At the r2SCAN level, Ti2Pd6Pt (C2/m) shows an ε2 at 0.5 eV excluding the intraband (Drude) term of 53, an ε2 at 0.75 eV excluding the intraband (Drude) term of 51, an ε2 at 1 eV excluding the intraband (Drude) term of 43, an ε2 at 1.25 eV excluding the intraband (Drude) term of 36, an ε2 at 1.5 eV excluding the intraband (Drude) term of 35 and an ε2 at 2 eV excluding the intraband (Drude) term of 40.
According to r2SCAN, LaNiGe2 (Cmcm) has a ρλ along the worst axis of 25.2 ×10⁻¹⁶ Ω m².
According to r2SCAN, Pd4As3Se5 (R3) has a mean atomic volume of 20 A^3/atom.
According to r2SCAN+rVV10, C₁₈H₁₉N (#5) has a stiffness matrix element C46 of 1.1 GPa.
According to r2SCAN, Zr3Ni2AuZn3 (P-62m) has a zirconium 4d occupation number per atom of 3.3, a DOS-weighted average of E − EF over occupied Zr 4d states of -2.17 eV, a nickel 3d occupation number per atom of 8.8, a DOS-weighted average of E − EF over occupied Ni 3d states of -2.27 eV, a gold 5d occupation number per atom of 9.6 and a DOS-weighted average of E − EF over occupied Au 5d states of -5.48 eV.
At the r2SCAN level, SrAu₄ (#12) shows an average Bader charge of Sr of 1.48 e and an average Bader charge of Au of -0.37 e.
At the r2SCAN level, AgCd₃Zr₃F₂₀ (#176) shows a mh* (∥ c) of 0.21 m_e.
According to r2SCAN, Ta₆WRh (#139) has a L* of 81, a CIELAB a* (+ red, − green) of 2, a b* value of 3 and a chroma (C*ab) of 4.
At the r2SCAN level, Rh₂Pt₆In (#136) shows a magnetization M of 0.0 μB/atom.
According to HSE06 + spin-orbit coupling, Ag₂SnSe₃ (#44) has a minimum electron effective mass m*e,min over all directions of 0.046 m_e, a me* (heaviest direction) of 0.12 m_e, a DOS effective mass md* of the conduction band of 0.064 m_e, an effective density of states at the conduction band edge at room temperature of 4.1e+17 per cm³, a mh* of 0.47 m_e and a smallest principal hole effective mass of 0.19 m_e.
At the r2SCAN level, Ca₃RhP₂ (#62) shows a partial DOS of Ca 3d states at EF per eV and Ca atom of 0.13, a partial DOS of Rh 4d states at EF per eV and Rh atom of 0.66 and a partial DOS of P 3p states at EF per eV and P atom of 0.27.
According to HSE06, KTbCu2F8 (I422) (remark: 4f levels left out) has a calculated Eg (direct) of 5.64 eV.
At the r2SCAN level, V5Fe (Cmmm) shows a reflectivity for light of wavelength 450 nm of 55 %, a reflectivity for light of wavelength 550 nm of 63 %, a reflectivity for light of wavelength 633 nm of 66 % and a reflectivity for light of wavelength 650 nm of 66 %.
At the r2SCAN level, La₈MgAg₂ (#12) shows an enthalpy of formation of -0.1 eV/atom.
At the r2SCAN level, Hf₈C₃N₄ (#12) shows a reflectivity for light of wavelength 450 nm of 40 %, a reflectivity for light of wavelength 550 nm of 50 %, a reflectivity for light of wavelength 633 nm of 55 % and a reflectivity for light of wavelength 650 nm of 55 %.
According to r2SCAN, CaBi2O5 (P21/c) has a dNN(Bi–O) of 2.00 Å and a dNN(Ca–O) of 2.27 Å.
According to r2SCAN, Rb₃RuO₃ (#63) has a calculated Eg (direct) of 1.08 eV.
At the r2SCAN level, Sr₂Cu₃AlGe₄ (#115) shows an abs(CQ) for Al of 3.89 MHz and a position of the highest-frequency peak in the aluminum NQR spectrum of 1.17 MHz.
According to r2SCAN+U, Ra2MnTaO6 (I4/mmm) has an absolute value of the spin moment μS at the Mn site (SOC included) of 3.35 Bohr magnetons.
According to r2SCAN+rVV10, Ag2Hg2I3 (C2/m) has an average Bader volume of Ag of 21.7 Å³, an average Bader volume of Hg of 34.6 Å³ and an average Bader volume of I of 43.9 Å³.
At the r2SCAN level, Pd₈Bi₂P (#71) shows a dNN(Pd–P) of 2.26 Å and a dNN(Pd–Bi) of 2.82 Å.
At the r2SCAN level, ordered Ge₀.₅Si₀.₅O₂ (#82) shows a bulk modulus B of 28 GPa.
According to r2SCAN+rVV10, Cs₄OsH₆ (#229) has an Os magnetic moment of 0.20 Bohr magnetons.
According to HSE06, BaBe₂(BO₃)₂ (#15) has a calculated bandgap of 7.4 eV.